DFT (r2SCAN) predicts that CuGaCl$_{3}$Br in No. 1 has a Debye temperature (elastic) of 163.9 K.
DFT (PBEsol) gives KYS$_{2}$ in No. 166 (fixed KLaS$_{2}$ cell) a Debye temperature (elastic) of 302.1 K.
PET-OMAD-S (machine-learned potential) gives K$_{2}$PdS$_{2}$ in No. 36 a Debye temperature (elastic) of 237.1 K.
DFT (PBEsol) gives K$_{2}$TeCl$_{4}$I$_{2}$ in No. 87 a Debye temperature (elastic) of 119.5 K.
DFT (PBEsol) predicts that Ta$_{3}$Co$_{4}$Ge$_{2}$Si$_{2}$ in No. 71 (fixed Zr$_{3}$Co$_{4}$Ge$_{2}$Si$_{2}$ cell) has a Debye temperature (elastic) of 406.2 K.
DFT (r2SCAN) gives L10 VIr in P4/mmm a Debye temperature (elastic) of 408.2 K.
MACE-MPA-0 (machine-learned potential) predicts that WIr$_{2}$Co in No. 139 has a Debye temperature (elastic) of 428.3 K.
hybrid DFT (HSE06) gives SrScS$_{2}$ in No. 166 (fixed CaScS$_{2}$ cell) a Debye temperature (elastic) of 471.1 K.
DFT (PBEsol) predicts that ordered Sr$_{0.8}$Ba$_{0.2}$S in No. 139 has a Debye temperature (elastic) of 313.4 K.
PET-OMat-S (machine-learned potential) gives MnPt$_{5}$ in No. 38 a Debye temperature (elastic) of 224.6 K.
DFT (PBEsol) gives NiSeO$_{4}$ in No. 63 (remark: not the ground state) a Debye temperature (elastic) of 454.8 K.
DFT (PBEsol) predicts that ordered Mg$_{0.5}$Zn$_{0.5}$LaSn in No. 71 has a Debye temperature (elastic) of 257.8 K.
DFT (PBEsol) gives Li4MnVAs3O12 in P1 a Debye temperature (elastic) of 437.5 K.
DFT (r2SCAN) gives BaYSe2H in P4/mmm a Debye temperature (elastic) of 281.3 K.
DFT (PBEsol) gives NaBSe$_{2}$ in No. 122 a Debye temperature (elastic) of 258.3 K.
PBEsol+D3 predicts that ordered KBr$_{0.5}$I$_{0.5}$ in No. 123 has a Debye temperature (elastic) of 160.1 K.